Computed values

With r2SCAN, we obtain for the (010) face of CsKAl6O4N4 [C222] (remark: may be polar) a surface energy of 2.1 J/m2.

Calculations on HfGe2MoTe3O2F16 [C2] with DD-r2SCANH with spin-orbit coupling yield an excess of the least direct gap over the band gap by DD-r2SCANH of 0.02 eV.

With r2SCAN, we obtain for the (10-14) face of Ca2BiNbO6 [R3] a surface energy of 0.9 J/m2.

With HSE06, we obtain for Ga3AlN4 [Cmc21] an energy of formation of -0.8 eV/atom.